Computed values

With r²SCAN+rVV10//rev-vdW-DF2, we obtain for Al(C2H5)3 on C2H5-covered, Al-terminated θ-CuAl2(001) (C2H5 coverage 4.1 nm⁻²) (1.46 nm² surface supercell) (remark: the same calculation in rev-vdW-DF2 missed its lab check on clean surfaces; the surface itself rearranges; it binds differently on the clean surface) a ΔΔE_ads vs. clean surface (positive = weaker binding) of 0.65 eV.

With optB88-vdW//r²SCAN+rVV10, we obtain for HfCl4 adsorbed on a full inhibitor layer of aniline (bound by aniline → C6H6N* + ½ H2; 1.9 per nm²), less one molecule per cell, on bare Ru(0001) slab (1.57 nm² surface unit cell) (remark: not checked against measurements) an E_ads of the molecule (negative = bound) of -2.90 eV.

With ωB97M-V//ωB97X-D3(BJ), we obtain for the removal of one oxygen atom from an isolated Ru(O)H2 molecule to leave RuH2 (remark: not checked against measurements) a bond strength (BDE, 0 K) of 4.83 eV.

With LAK with a full core hole on r²SCAN geometries, we obtain for an O atom (neighbours Ga at 1.84 Å (which has 4 O), Zn at 1.94 Å (5 O), Zn at 2.31 Å (5 O), In at 2.34 Å (6 O)) in amorphous In-Ga-Zn oxide (In:Ga:Zn = 1:3:6) (defect-free, quenched sample 1, 1 eV broadening, energy scale calibrated to ZnO's measured peak) (remark: such values missed their lab check; a learned potential made the glass) an O K-edge XAS peak position (5th of 5 peaks) of 543.9 eV.

Calculations on V_O at the 180° (010) domain wall in orthorhombic Pca2_1 Hf0.5Zr0.5O2 (with the tetragonal pattern reversed and the polar layers in register, which is locally Pbca, cations ordered in planes that alternate along c, at +1% biaxial strain across the polar axis, charge +2, defect at (0.25, 0.25, 0.25) of the non-polar parent's cell, 4-fold O site, one defect per 53 Å² of wall, wall moving with oxygen crossing the cation plane) with HSE06 on r²SCAN+rVV10 geometries (remark: not checked against measurements) yield a domain-wall motion barrier without the defect, for the same wall area of 0.897 eV.

With r²SCAN on r²SCAN+rVV10 geometries, we obtain for a Cl atom (in Cl3Ti; bonded to Ti) of the adsorbed product of the step TiCl4 → TiCl3* + Cl* on Mo(110)-(2×1)-O (θ = 1/2, 3-fold hollow sites) (surface coverage 0.89 nm⁻²) (remark: the product may have lower forms) a ground-state Bader charge of Cl of -0.55 e, a Bader charge of Cl with the core hole (hole charge included) of 0.04 e and a number of electrons gained by the adsorbate on core-hole formation from Bader analysis, which overestimates the charge transfer of 0.73.

With ωB97M-V//ωB97X-D3(BJ), we obtain for the gas-phase ion-pair formation e⁻ + SnCpCl3 → SnCpCl2⁺ + Cl⁻ + e⁻ (remark: not checked against measurements) a 0 K thermochemical threshold energy of 7.44 eV.

Calculations on an In atom (bonded to 5 O; to 6 O without the defect; 3.01 Å from the defect) at interstitial H (charge +1; as a hydroxyl; nearest metals Ga at 2.4 Å, Zn at 2.6 Å, Zn at 2.8 Å, Ga at 2.8 Å and In at 3.0 Å) in amorphous multicomponent oxide with In, Ga and Zn cations in a mole ratio of 1:1:2 with r²SCAN (remark: not checked against measurements; a learned potential made the glass; without the cell's charged background, about 0.2 eV higher per unit of positive charge; with the core hole its sign may differ) yield an In 1s binding energy shift without final-state effects, relative to the In average in the defect-free film of -0.06 eV and a ΔEB(In 1s, initial state) with respect to the same site in the defect-free cell of 0.25 eV.

Calculations on the reaction IrCl(PF3)2(g) + e⁻ → IrCl(PF3)⁻(g) + PF3(g) with r²SCAN-D4//ωB97X-D3(BJ) (remark: not checked against measurements; includes a large, rough spin-orbit shift) yield a 0 K thermochemical threshold energy of -0.48 eV.

Calculations on Ir single atom on defective free-standing 1H-WSe2 monolayer with a four-atom vacancy (1 W + 3 neighbouring Se) cut from the upper side (adsorbed state for incidence from below) with r²SCAN+rVV10 (remark: this method missed its lab check) yield a height above the mid-plane of the sheet of -0.44 Å.

With r²SCAN, we obtain for an O atom (bonded to 4 In; 3.54 Å from the defect) at an O vacancy (charge 0; the missing O was bonded to 1 In, 1 Ga and 1 Zn; nearest metals Ga at 1.5 Å, In at 1.9 Å, Zn at 3.0 Å, Zn at 3.4 Å and Zn at 3.7 Å) in low-density a-InGaZnO4 model with ρ = 5.24 g·cm⁻³ (remark: such values missed their lab check; a learned potential made the glass) a ¹⁷O QCC (C_Q) of 2.03 MHz and an asymmetry parameter of the nuclear quadrupole interaction of 0.35.

Calculations on perovskite SrTiO3 with 1 Y substituting for Ti and 1 H interstitial per 4 formula units (zero-stress geometry in P1, lowest-energy atomic arrangement found, axes chosen so that apc ≤ bpc ≤ cpc) with GGA-PBEsol (remark: the same calculation in PBEsol on the r2SCAN+rVV10 structure missed its lab check) yield an aa component of the electronic dielectric tensor of 5.34, a relative permittivity at optical frequencies for E ∥ b of 4.88 and an optical permittivity ε∞ along c of 4.89.

Calculations on the reactant complex of the gas-phase oxidative addition Ir(C2H4)Cp + H2O → IrH(C2H4)Cp(OH) (singlet) with PBE0-D3(BJ)//ωB97X-D3(BJ) (remark: not checked against measurements) yield an enthalpy at 298 K with respect to the infinitely separated reactants of -58.4 kJ mol⁻¹.

With PBE0-D3(BJ), we obtain for the gas-phase reaction SiI3OCH3 → SiHI3 + HCHO (remark: the same calculation in ωB97M-V missed its lab check on main-group barriers) an activation enthalpy of an individual reaction step at 298 K of 310.1 kJ mol⁻¹ and a single-step activation entropy at 298 K and 1 bar of -9 J/(mol K).

Calculations on an O atom (bonded to 4 Zn at 1.94 to 2.28 Å) in amorphous In-Zn-O with In:Zn = 1:3 (non-defective cell, melt-quench realization 4) with r²SCAN (remark: such values missed their lab check; a learned potential made the glass) yield a ¹⁷O QCC (C_Q) of 3.48 MHz and an asymmetry parameter of the nuclear quadrupole interaction of 0.84.

With ωB97M-V/C-PCM//B3LYP-D4, we obtain for the aqueous cleavage of the Sn-O bond of Sn(OH)3-OGa(OH)2(H2O) (a cluster model of an oxide of In, Ga, Zn or Sn, such as IGZO or ITO) by H3PO4 (with 3 more explicit water molecules and 1 mol dm⁻³ etchant, entering group attaches to the metal first, not the most favourable route found) (remark: this method missed its lab check; the metal has fewer neighbors than in many solids, so may react far more easily than its film; the metal may hold too few waters; ωB97M-V's barriers on metals are below measured ones; forms with a further bridge, which can be much lower, were left out) a Gibbs free energy barrier at 25 °C (largest rise from the reactants or any preceding minimum) of 92.0 kJ mol⁻¹.